At the r2SCAN+rVV10 level, a single tungsten adatom on tungsten (110) with platinum on a quarter of the top-layer lattice sites (remark: the added element's arrangement is assumed) shows a d_min(adatom–W) at the lowest-energy adsorption site of 2.45 Å, an adatom z coordinate at its ground-state site, with the clean surface's topmost atom at z = 0 of 1.66 Å, a Bader charge at the most stable site of 0.06 e and an unsigned Hirshfeld spin moment of the adatom in its ground-state adsorption site of 0.00 Bohr magnetons.
According to rev-vdW-DF2, a single Ta atom adsorbed on the bare (001) surface of W2N in the tetragonal β-Mo2N structure (remark: the adatom is metastable, as it's lower once it enters or rearranges the surface; the surface is metastable, as it has a lower form) has a d_min(adatom–W) at the lowest-energy adsorption site of 2.62 Å, an adatom z coordinate at its ground-state site, with the clean surface's topmost atom at z = 0 of 1.38 Å, a Bader charge at the most stable site of 0.32 e and an unsigned Hirshfeld spin moment of the adatom in its ground-state adsorption site of 0.00 Bohr magnetons.
According to r2SCAN+rVV10, a single Cu adatom on W(1 ML, pseudomorphic)/Mo(110) (remark: the added element's arrangement is assumed) has a d_min(adatom–W) at the lowest-energy adsorption site of 2.49 Å, an adatom z coordinate at its ground-state site, with the clean surface's topmost atom at z = 0 of 1.89 Å, a Bader charge at the most stable site of -0.22 e and an unsigned Hirshfeld spin moment of the adatom in its ground-state adsorption site of 0.00 Bohr magnetons.